DFT results

According to PBEsol on r2SCAN+rVV10 geometries, an unsupported 6-cation-layer HfO$_{2}$ (101) slab cleaved from the tetragonal P42/nmc phase (indexed with a = 3.6 Å, b = 3.6 Å, c = 5.2 Å, no adsorbates, Y-doped in the second cation layer, 2 Y on Hf sites and 1 O vacancy per 45 Å² cell) (remark: not checked against measurements; the doped film is only metastable) has a doping reaction energy (reactant: bixbyite Y$_{2}$O$_{3}$, by-product: monoclinic HfO$_{2}$) of -0.671 eV per Y and a change in vacuum-level offset upon doping (face nearer the dopants minus far face) of -1.05 eV.